Simulation summary

orthorhombic LiMnO4 [#63] | PBE | density ρ 2.68 g/cm^3 | ΔE vs. competing phases -60 meV atom⁻¹ | E_coh 4.50 eV atom⁻¹
orthorhombic BaHgSe2 [#38] | r2SCAN+rVV10 | density ρ 6.63 g/cm^3 | ΔE vs. competing phases -12 meV atom⁻¹ | E_coh 3.45 eV atom⁻¹
orthorhombic MnNbI5 [#40] | r2SCAN+U | net magnetic moment μ 0.00 Bohr magnetons per atom
monoclinic LiFeTcI6 [#5] | r2SCAN | maximum local magnetic moment 3.53 μ_B | μ_0M_s 0.00 T | E(lowest non-FM order) − E(FM) -4 meV per magnetic atom